Computed values

1. shorted FeCAP made of (001)-oriented Pca21 Hf0.5Zr0.5O2 and (111)-oriented, nitrogen-terminated TiN electrodes, 8 cation planes thick, ordered alloy, rock-salt TiN strained to fit the film, abrupt single-domain model, polarization counted from cubic fluorite, with 1 O added for each outermost cation at its top interface, polarized away from the top interface, at the interface that the polarization points away from: r2SCAN+rVV10 (remark: not checked against measurements; an electrode reconstructed) d(outermost film cations–first electrode plane) 3.78 Å, buckling of the first electrode layer 1.13 Å, QTAIM charge per unit area on the closer half of the electrode 9.37 e/nm², avg. Bader charge, outermost film O -1.14 e, z(outermost O) − z(outermost cations) in the film (z pointing outward) 4.13 Å